r2SCAN+rVV10//rev-vdW-DF2 gives the reaction Mo(OH)* → Mo* + OH* on Mo(321) (remark: this method puts whole depositions too far uphill) a reaction energy (each species adsorbed separately) of -0.19 eV.